With PET-OMat-S (machine-learned potential), we obtain for trigonal VW2CN2 in P3m1 a VRH shear modulus G of 201.2 GPa, a VRH-averaged elastic modulus E of 504.5 GPa, an elastic tensor component C11 of 623.6 GPa, an elastic tensor component C12 of 193.7 GPa, an elastic tensor component C13 of 176.0 GPa and an elastic tensor component C33 of 741.0 GPa.